compound & space group & theory & result \\
\hline
PuNi3-type YIr$_3$ & - & r²SCAN & smallest iridium–iridium separation d$_{min}$ 2.61 angstrom; minimum yttrium–iridium bond distance d$_{min}$ 3.04 angstrom \\
Li$_3$Ag$_3$CuF$_8$ & #12 & r²SCAN & minimum copper–fluorine bond distance d$_{min}$ 1.88 angstrom; minimum lithium–fluorine bond distance d$_{min}$ 2.01 angstrom; minimum silver–fluorine bond distance d$_{min}$ 2.26 angstrom \\
MgFeGa$_4$O$_8$ & #8 & r2SCAN+U & minimum gallium–oxygen bond distance d$_{min}$ 1.88 angstrom; minimum magnesium–oxygen bond distance d$_{min}$ 1.93 angstrom; minimum iron–oxygen bond distance d$_{min}$ 2.07 angstrom \\
Sr$_8$As$_2$N$_3$ & #12 & r2SCAN+rVV10 & minimum strontium–nitrogen bond distance d$_{min}$ 2.57 angstrom; minimum strontium–arsenic bond distance d$_{min}$ 3.10 angstrom \\
TmMo$_2$O$_7$F & #13 & r²SCAN & minimum molybdenum–oxygen bond distance d$_{min}$ 1.71 angstrom; minimum thulium–fluorine bond distance d$_{min}$ 2.11 angstrom \\
KBa$_4$Np$_3$O$_{12}$ & #229 & r²SCAN & minimum neptunium–oxygen bond distance d$_{min}$ 1.97 angstrom; minimum potassium–oxygen bond distance d$_{min}$ 2.46 angstrom; minimum barium–oxygen bond distance d$_{min}$ 3.13 angstrom \\
Ca$_2$IrGa$_6$ & #12 & r²SCAN & minimum iridium–gallium bond distance d$_{min}$ 2.53 angstrom; minimum calcium–gallium bond distance d$_{min}$ 3.02 angstrom \\
La4TiN5 & I4 & r²SCAN & minimum titanium–nitrogen bond distance d$_{min}$ 1.84 angstrom; minimum lanthanum–nitrogen bond distance d$_{min}$ 2.45 angstrom \\
MnSn$_5$Cl$_{12}$ & #12 & r2SCAN+U+rVV10 & minimum manganese–chlorine bond distance d$_{min}$ 2.57 angstrom; minimum tin–chlorine bond distance d$_{min}$ 2.81 angstrom \\
Co$_7$(HPO$_4$)$_4$(PO$_4$)$_2$ & #2 & r2SCAN+U & minimum hydrogen–oxygen bond distance d$_{min}$ 1.02 angstrom; minimum phosphorus–oxygen bond distance d$_{min}$ 1.52 angstrom; minimum cobalt–oxygen bond distance d$_{min}$ 2.02 angstrom \\
Mg$_2$Pd$_5$Zn & #55 & r²SCAN & minimum palladium–zinc bond distance d$_{min}$ 2.57 angstrom; minimum magnesium–palladium bond distance d$_{min}$ 2.67 angstrom \\
Mg$_3$Rh$_4$Al & #166 & r²SCAN & minimum rhodium–aluminum bond distance d$_{min}$ 2.57 angstrom; minimum magnesium–rhodium bond distance d$_{min}$ 2.61 angstrom \\
Nb$_2$V$_3$Ge & #166 & r²SCAN & smallest vanadium–vanadium separation d$_{min}$ 2.46 angstrom; minimum vanadium–germanium bond distance d$_{min}$ 2.57 angstrom; minimum niobium–germanium bond distance d$_{min}$ 2.89 angstrom \\
CaCu$_4$As$_3$ & #123 & r²SCAN & minimum copper–arsenic bond distance d$_{min}$ 2.43 angstrom; minimum calcium–arsenic bond distance d$_{min}$ 3.17 angstrom \\
C$_{10}$H$_{22}$Br$_2$N$_2$ & #15 & r2SCAN+rVV10 & minimum hydrogen–nitrogen bond distance d$_{min}$ 1.05 angstrom; minimum carbon–hydrogen bond distance d$_{min}$ 1.09 angstrom; minimum hydrogen–bromine bond distance d$_{min}$ 2.18 angstrom \\
Ni$_2$Zn & #62 & r²SCAN & minimum nickel–zinc bond distance d$_{min}$ 2.46 angstrom; smallest nickel–nickel separation d$_{min}$ 2.47 angstrom \\